| Compound | Functional | Remark | Result |
|---|---|---|---|
| hexagonal NdGa2 (10-12) deposited on cubic InAs (100) | r2SCAN+rVV10 with HSE06 band edges | this method failed a lab check: a barrier's change between two metals on one substrate; 4f levels left out | Schottky barrier Φn -0.360 eV; Schottky barrier Φp 0.651 eV |
| R32 Ni3S2(10-11) on Pmn21 Cu2CdGeS4(010) | r2SCAN+rVV10 | this method failed a lab check: work of separation | work of separation W_sep 0.635 J/m^2 |